Computed values

BaIr2P2 in P3121 / evGW0 from r2SCAN / evGW0 direct band gap 0.35 eV
NbO(AsO4) in P4/n / evGW0 from r2SCAN / evGW0 direct band gap 6.02 eV